Crystal  Case  Functional  Calculated band gap of the thin slab before the reaction step (surface states included) [eV]  E_HOMO (slab, vs. vacuum, before reaction) [eV]  Energy of the slab's lowest unoccupied state relative to the vacuum level before reaction [eV]  Calculated thin-slab band gap with surface states for the activated complex [eV]  Calculated E_gap (thin slab, incl. surface states, after reaction, any gas product removed) [eV]  Highest occupied orbital energy E_HOMO of the reacted slab (vacuum level at zero, any gaseous product desorbed) [eV]
β-Si3N4(0001) with respective NH2 and NH surface densities of 6.0 and 6.0 nm⁻²  reaction N-H* + AlH3(NMe3) → N-AlH2(NMe3)* + H2 (first ligand exchange), slab area 1.50 nm² per cell  HSE06-D3(BJ)//r2SCAN+rVV10  4.14  -4.87  -0.73  3.81  3.95  -4.60